With SevenNet-l3i5 (machine-learned potential), we obtain for tetragonal NbRuRhAl (I-4m2, tetragonal) a V/N of 15 Å^3/atom. With PBEsol, we obtain for tetragonal LaYH4 (P4/mmm, tetragonal) (periodic 1/1 multilayer) a V/N of 13 Å^3/atom. Calculations on cubic HfAuCu4 (F-43m, cubic) with r2SCAN yield a V/N of 14 Å^3/atom. With N12, we obtain for CrTiSi3C5 (P3m1) (+1% biaxial strain in the (0001) plane) a V/N of 11 Å^3/atom. Calculations on tetragonal BaAg2Si2 (I4/mmm, tetragonal) with BEEF-vdW yield a V/N of 22 Å^3/atom. Calculations on monoclinic Ga2Se2S3 (C2/m, monoclinic) with r2SCAN+D3(BJ) yield a V/N of 23 Å^3/atom. With LDA, we obtain for trigonal Al2CF2 (P-3m1, trigonal) a V/N of 10 Å^3/atom. With r2SCAN, we obtain for Rb2InBiI6 (R3) (at 4 GPa) a V/N of 39 Å^3/atom.